Crystal & Space group & Functional & Energy of formation [eV per atom] \\
\hline
Sr$_{4}$Zn$_{3}$Ge & No. 12 & r²SCAN & -0.36 \\